Q: What does HSE06 give for a Rh dopant on a Cu site in tetragonal SrCu2O2 [I4_1/amd, #141] (1-in-12 replacement) (remark: doubtful: the run may have ended in a false, metastable or unconverged electronic or spin state)?
A: The energy of substitution is 1.46 eV.

Q: What does r2SCAN+SOC give for an As dopant on a Ge site in cubic TaGe [P2_13, #198] (1-in-16 replacement) (remark: doubtful: it includes the strain energy of another functional's geometry)?
A: The energy of substitution is -0.47 eV.

Q: What does LDA give for a Bi dopant on a Si site (site 2 of 5) in monoclinic Sn2Si5 [C2/m, #12] (1-in-30 replacement) (remark: doubtful: it includes the strain energy of another functional's geometry)?
A: The energy of substitution is 0.63 eV.

Q: What does GAM give for a Bi dopant on a Ti site in anti-CdI2-type Ti2O (1-in-18 replacement) (remark: doubtful: it includes the strain energy of another functional's geometry)?
A: The energy of substitution is 3.48 eV.

Q: What does PBEsol give for an Ag dopant on a vanadium site in high-pressure δ-V2O5 (1-in-8 replacement)?
A: The energy of substitution is 10.43 eV.

Q: What does r2SCAN+rVV10 give for an Al dopant on a Ni site (site 1 of 2) in orthorhombic La4Ni3O8 [Fmmm, #69] (1-in-6 replacement) (remark: doubtful: the cells may be in different spin or electronic states, so their differences needn't come from the stated change)?
A: The energy of substitution is -3.47 eV.

Q: What does BEEF-vdW give for a Rb dopant on a Sr site (10-fold site) in tetragonal Sr3TiO5 [I4/mcm, #140] (1-in-12 replacement)?
A: The energy of substitution is 3.30 eV.

Q: What does PBEsol give for a Sn dopant on a Sb site in rhombohedral YCd2SbO6 [R3, #146] (1-in-4 replacement)?
A: The energy of substitution is 1.51 eV.

Task: estimate the r2SCAN+D3(BJ) result for a S dopant on an O site (site 1 of 3) in monoclinic USeO5 [P2_1/m, #11] (1-in-20 replacement).
Answer: energy of substitution 2.60 eV

Q: What does PBEsol give for a Pb dopant on a Cu site in stannite Cu2HgSnSe4 (1-in-8 replacement)?
A: The energy of substitution is 0.79 eV.

Task: estimate the MACE-MPA-0 (machine-learned potential) result for a Ge dopant on an Al site (13-fold site) in tetragonal TiFe2Al5 [I4/mmm, #139] (1-in-20 replacement) (remark: doubtful: it relaxed to a cell whose proportions differ from the given one's by over 8%).
Answer: energy of substitution 0.28 eV

Task: estimate the PET-OMAD-S (machine-learned potential) result for a P dopant on a Sb site in monoclinic SnSbTe3 [P2_1/m, #11] (1-in-8 replacement) (remark: doubtful: it includes the strain energy of another functional's geometry).
Answer: energy of substitution 0.78 eV